Calculated properties

According to LDA, Bi replacing Ga in rock-salt GaTe (Fm-3m) (1 in 27) (remark: doubtful) has a density of states within about 0.4 eV of the Fermi level of 0.454 states/eV per atom.
According to HSE, Al replacing In (10-fold site) in Ba-Sr-In compound Ba₄SrIn₆ (P-6m2) (1 in 18) has a density of states within about 0.4 eV of the Fermi level of 0.588 states/eV per atom.
According to HSE03, ordered NbSnTe₂.₅S₀.₅Se (Cm) has a density of states within about 0.4 eV of the Fermi level of 0.310 states/eV per atom.
At the SG4 level, the vanadium palladium gold sulfide V₂PdAuS₄ (P-3m1) shows a density of states within about 0.4 eV of the Fermi level of 0.383 states/eV per atom.